DFT results

Ce-substituted Pca2₁ Hf0.5Zr0.5O2, 6.25% of cation sites, (111) film at -3% biaxial strain, one quasi-random Hf15Zr15Ce2O64 cell, single domain, axis 1 the long one and 3 along the polarization as counted from fluorite by DFT-r2SCAN (remark: not checked against measurements) => d33,f along the film normal -5.72 pm/V